Formula  Case  Functional  Remark  Shortest bond length Si-Ni [Å]  Longest bond length Si-Ni [Å]  Bond length Si-Si [Å]  Bond length Si-N (to the adsorbate) [Å]
bare Pnma-NiSi(010) (shortest cell edge along b)  surface Si atom (bonded to 4 Ni and Si, and to N of the adsorbate; 0.1 Å above the adsorbate-free surface's top heavy atom) beside intact adsorbed SiH3(NEt2), at a coverage of 0.89/nm²  r²SCAN+rVV10  the thin slab distorts; the surface is metastable, as it has a lower form  2.30  2.64  2.47  1.96